DFT results

| compound | space group | theory | mean distance from I to its 4 nearest neighbours [Å] |
|---|---|---|---|
| In₂Sn₂O₆IBr | #69 | PBEsol | 2.738 |